Simulation summary

With r2SCAN+rVV10, we obtain for K<sub>2</sub>Se<sub>3</sub>Sn(001) surface [P-1] a surface formation energy of 0.27 J m⁻².
With r2SCAN+rVV10, we obtain for scandium sesquiselenide(102) surface [Fddd] a surface formation energy of 0.73 J m⁻².